First-principles data

Q: What does r²SCAN give for Be₂Cu₂O₅ (space group C2) (remark: the magnetic order is undecided)?
A: The maximum magnetic moment on an individual atom is 0.60 Bohr magnetons, the saturation magnetic polarisation J_s is 0.20 T, the magnitude of the spin polarisation of the Fermi-level density of states is 18 % and the energy of the lowest non-ferromagnetic order relative to the ferromagnetic state is -25 meV per magnetic atom.

Q: What does r²SCAN give for La2Be2ZrO7 (space group P-421m)?
A: The magnetic moment is 0.0 μB per atom.

Q: What does HSE06 give for ScOsO4 (space group I41md)?
A: The formation energy is -2.1 eV per atom.

Q: What does r²SCAN give for TaTiCuO₅ (space group P2₁/c)?
A: The bulk modulus B_0 is 74 GPa.

Q: What does r2SCAN+rVV10 give for the (101̄) facet of CdBr₂Cl₃ (space group P1̄)?
A: The E_surf is 0.2 J/m^2.

Task: estimate the r2SCAN+rVV10 result for Ga₄AgP₃Se₂ (space group P4̄m2).
Answer: calculated smallest direct band-gap energy E_g,dir 0.52 eV

Task: estimate the r2SCAN+rVV10 result for TaSc₂S₅ (space group P1̄) (remark: the magnetic order is undecided).
Answer: maximum magnetic moment on an individual atom 0.12 Bohr magnetons, saturation magnetic polarisation J_s 0.00 T, magnitude of the spin polarisation of the Fermi-level density of states 0.00 % and energy of the lowest non-ferromagnetic order relative to the ferromagnetic state -1 meV per magnetic atom

Q: What does r2SCAN+U give for ZrFe₂Ag₂O₅ (space group P1)?
A: The maximum magnetic moment on an individual atom is 3.90 Bohr magnetons, the saturation magnetic polarisation J_s is 0.00 T, the magnitude of the spin polarisation of the Fermi-level density of states is 2 % and the energy of the lowest non-ferromagnetic order relative to the ferromagnetic state is -212 meV per magnetic atom.